First-principles data

CN5V2W4 (P3m1) by PBEsol → DOS within ~0.4 eV of EF 0.356 states/eV per atom, isotropic shear modulus μ (Hill approximation) 233.4 GPa, VRH-averaged elastic modulus E 582.1 GPa, C11 707.7 GPa, C12 192.6 GPa, C13 208.4 GPa
GaNi6Ta (P4/mmm), Ta-site Nb (Nb_Ta), 1 in 4 by HSE06 → substitution energy 0.38 eV
Sc2HfIn3 (P4/mmm) by HSE06 → computed energy band gap 0.00 eV
InPd8 (110) (I4/mmm), 5.9 Å film by BEEF-vdW → electron work function 5.16 eV
NaO (P63/mmc), (11-20) surface, 3.7 Å film by HISS → computed energy band gap 3.17 eV
HfSe2Te4Zr2 (P1), Te-site I (I_Te) (site 1 of 4), 1 in 16 by rVV10 → DOS within ~0.4 eV of EF 0.323 states/eV per atom
FePtCuNi2 (Pm) by MACE-MPA-0 (machine-learned potential) → compression modulus 177 GPa
BaRu2BP (I4mm), neutral B interstitial, 25-atom cell, from the pure elements by MACE-MPA-0 (machine-learned potential) → E_f 1.70 eV
Mo5Nb2W5 (C2/m), neutral vacancy on the Nb sublattice (V_Nb), 36-atom cell by MS-PBEl → DOS within ~0.4 eV of EF 0.545 states/eV per atom
ZrPtSe2Te2 (P3m1), As substituting for Se (next to 3 Zr), 1 in 8 by r2SCAN+D3(BJ) → substitution energy 1.37 eV
Zr2Si2TeSe (P4mm), Ge substituting for Si, 1 in 8 by PET-OMAD-S (machine-learned potential) → substitution energy 0.11 eV
Ge2Ni3Pd3Si (10-10) (P-62m), 16.1 Å film by PBEsol → electron work function 4.74 eV
In2N3Ti5 (R-3m), In-site Pb (Pb_In), 1 in 8 by r2SCAN → DOS within ~0.4 eV of EF 0.521 states/eV per atom
S2Sb, S-site Se (Se_S) (next to 1 Sb) in a sheet, 1 in 20 by HSE06 (remark: doubtful: the cells may differ in a second way, such as a distortion that only some of them made, so their differences needn't come from the stated change) → valence band maximum below the vacuum level 5.40 eV
Y2Sn3Si (C2221) by HISS → DOS within ~0.4 eV of EF 0.353 states/eV per atom
Co7Cu (100) (Imm2), 4.9 Å film by EAM (force field) → surface energy γ 2.21 J/m2
CaCoIrSi2 (100) (I-4m2), 4.0 Å film by HSE06 → net magnetization 0.35 μB/atom
BeCdHgTe3 (Cm), neutral H interstitial (H_i), 36-atom cell by r2SCAN → maximum change in position of a host atom 0.472 angstrom
Au2Y3Zn3 (Cmcm) by r2SCAN → mean atomic volume 21.3 Å³/atom
As4Cd2Ge (Pnma), Cd-site In (In_Cd), 1 in 8 by PET-MAD-S 1.6 (machine-learned potential) → substitution energy 0.15 eV
Ca2Ga4PtZn3 (P-4m2), neutral Ga on the Ca site (Ga_Ca), 30-atom cell by r2SCAN → average nearest-neighbor outward relaxation at the defect site 0.008 angstrom, maximum change in position of a host atom 0.163 angstrom
CuHfInNi (P-3m1), Hf-site Sc (Sc_Hf), 1 in 8 by r2SCAN → cell length a 4.317 angstrom, lattice parameter c 7.974 angstrom, average distance from the impurity site to the 14 nearest atoms 2.962 angstrom, relative change in volume per atom 0.233 %
CaPtGe (P21/c), (001) surface, 7.0 Å film by HSE06 → DOS within ~0.2 eV of EF 0.448 states/eV per atom
AlGa3Hf8N4 (R-3m) by PET-OMat-S (machine-learned potential) → C44 74.67 GPa, maximum phonon frequency at Γ (simulation cell) 527.5 cm⁻¹, enthalpy of mixing ΔH_mix from the R-3m end members Hf2GaN and Hf2AlN 3.860 meV per atom, Poisson's ratio from the Hill-averaged bulk and shear moduli 0.280, speed of sound (longitudinal, polycrystalline) 4.687 km/s, polycrystalline shear wave velocity 2.591 km/s